DFT results

tetragonal Ca₂SnPbAsP in No. 99, 1 + 1 superlattice by r2SCAN -> theoretical density 5.189 g/cm³, average nearest-neighbour interatomic distance 2.680 Å, a-axis lattice constant 4.254 Å, c lattice constant 9.051 Å, mean shortest distance from Sn to any other atom 2.469 Å, mean shortest distance from Pb to any other atom 2.645 Å
rhombohedral Sb₃S₂ in No. 166 by r2SCAN -> density of states within about 0.4 eV of the Fermi energy 0.499 states/eV per atom
cubic perovskite CaNbO3 in Pm-3m by TPSS (remark: doubtful: it includes the strain energy of another functional's geometry) -> E_form -2.79 eV atom⁻¹
trigonal TiCrMo₂C₂N₂ in No. 156, 1 + 1 superlattice by PET-OMat-S (machine-learned potential) -> cell volume per atom 9.7 Å^3/atom
orthorhombic TaNiPt in No. 38, 1 + 1 superlattice by r2SCAN -> E_form -0.53 eV atom⁻¹
monoclinic Y₈ON in No. 5, 1 + 1 superlattice by r2SCAN -> theoretical density 4.170 g/cm³, average nearest-neighbour interatomic distance 2.192 Å, a-axis lattice constant 11.72 Å, b 5.359 Å, c lattice constant 10.54 Å, conventional unit cell angle β 116.8 °
monoclinic CaCu₂Sn₂ in No. 12 by PET-MAD-S 1.6 (machine-learned potential) -> E_form -0.34 eV atom⁻¹
TiTaV2Ge2 in P4mm by r²SCAN-L -> density of states within about 0.4 eV of the Fermi energy 0.515 states/eV per atom